Formula  System  Functional  Remark  d$_{min}$(Bi–In), q = 0 [Å]  off-centre displacement of the Bi atom at charge 0 [Å]
3R-InSe  substitutional bismuth on the selenium site, 3a site, CN = 3 (In), d$_{avg}$ = 2.65 Å  DD-RSH-CAM  this charge state isn't settled  2.83  0.41